Simulation summary

[r²SCAN] Sr₃PdO₄ (P2/m, No. 10): theoretical density = 5.70 g/cm^3, energy above the convex hull of competing phases = 46 meV atom⁻¹, E_coh = 5.02 eV per atom
[r²SCAN] Cu2In2Se3S (C2): theoretical density = 5.49 g/cm^3, energy above the convex hull of competing phases = 2 meV atom⁻¹, E_coh = 3.47 eV per atom
[r²SCAN] HfTaC (Pnma, No. 62): theoretical density = 13.77 g/cm^3, energy above the convex hull of competing phases = 74 meV atom⁻¹, E_coh = 7.99 eV per atom, total DOS at the Fermi energy = 0.46 per eV per atom
[r²SCAN] Ba₂Hf₂Si₃O₁₂ (P2₁3, No. 198): theoretical density = 5.53 g/cm^3, energy above the convex hull of competing phases = 13 meV atom⁻¹, E_coh = 6.81 eV per atom
[r2SCAN+U] Sr₂La₆Mg₄Ge₄O₂₃ (P1, No. 1): theoretical density = 6.23 g/cm^3, energy above the convex hull of competing phases = 42 meV atom⁻¹
[r²SCAN] Mg₂₄Zn₇GeO₃₂ (Pm-3m, No. 221): theoretical density = 4.42 g/cm^3, E_coh = 4.85 eV per atom
[r²SCAN] BaCu₃Si (Pmma, No. 51): theoretical density = 5.37 g/cm^3, E_coh = 3.82 eV per atom, total DOS at the Fermi energy = 0.452 per eV per atom
[r²SCAN] MgSiO3 post-perovskite (Cmcm): theoretical density = 4.10 g/cm^3, energy above the convex hull of competing phases = 246 meV atom⁻¹, E_coh = 5.80 eV per atom; vs experiment: MgSiO3 (enstatite, Pbca): density = 3.25 g/cm³ (natural gem material, typical value)
[r²SCAN] CsPt₃In₄ (P4/mmm, No. 123): theoretical density = 9.23 g/cm^3, energy above the convex hull of competing phases = 120 meV atom⁻¹, E_coh = 3.84 eV per atom, total DOS at the Fermi energy = 0.44 per eV per atom
[r2SCAN+rVV10] Cd₃TeSe₂ (P3m1, No. 156): theoretical density = 5.67 g/cm^3, energy above the convex hull of competing phases = 17 meV atom⁻¹, E_coh = 2.61 eV per atom
[r2SCAN+D4] Cu₂TiTe₄ (P-3m1, No. 164): theoretical density = 6.38 g/cm^3, energy above the convex hull of competing phases = 27 meV atom⁻¹, total DOS at the Fermi energy = 0.40 per eV per atom
[r²SCAN] Li3GaN2 (Ia-3): theoretical density = 3.61 g/cm^3, energy above the convex hull of competing phases = -149 meV atom⁻¹, E_coh = 3.52 eV per atom; vs experiment: density = 3.35 g/cm³ (cubic, experimental, not X-ray density)